{"formula": "CaCl2Cs2I2", "sg": "I4/mmm, No. 139", "case": "+3% strain along [100], no Poisson relaxation", "xc": "HSE06", "computed VBM–CBM gap [eV]": 5.31}